First-principles data

Au₃In₃Sn₂, (110)-oriented film, ~10 Å thick ({110} of the parent tetragonal lattice), outermost In replaced by Sb | OFR2 | work function Φ: 4.40 eV
Rh4Cu [R-3m], (10-11) surface, 9.2 Å film | DFT-PBEsol | work function Φ: 4.90 eV
GaAl₂P₂Sb [I4̄m2, no. 119], (100) slab, 6.0 Å thick film | r2SCAN+SOC | work function Φ: 5.07 eV
Hf₃NbCN₂ [I4mm, no. 107], (100) slab, 9.0 Å thick film | DFT-PBEsol | work function Φ: 3.09 eV
Hf₂TiSe₄Te₂ [Cm, no. 8], free-standing 2D crystal, 1L nanosheet | MS-B86bl | work function Φ: 4.85 eV
LaCu₂, (110)-oriented film, approximately 13 Å thick | BEEF-vdW | work function Φ: 3.36 eV
Hf₃Zr₂N₄ [C2/m, no. 12], (110) slab, 12.1 Å thick film | vdW-DF-C09 | work function Φ: 3.14 eV
BaAu2GaAl [I-4m2], (100) surface, 8.9 Å film | DFT-HSE06 | work function Φ: 3.33 eV
Mg₈La, (110)-oriented film, film thickness ~14 Å, {100}-oriented with respect to the parent cubic axes, Ca in place of the outermost Mg | DFT-PBEsol | work function Φ: 3.09 eV
Ti₄AlSnC₂ [P6̄m2, no. 187], (112̄0) slab, 7.7 Å thick film | DFT (LDA) | work function Φ: 3.41 eV
IrIn₂O₆ [P4₂/mnm, no. 136], (001) slab, 4.9 Å thick film | r2SCAN+D3(BJ) | work function Φ: 4.62 eV
Nb2CSb [R-3m], (11-20) surface, 9.8 Å film | MS-PBEl | work function Φ: 3.84 eV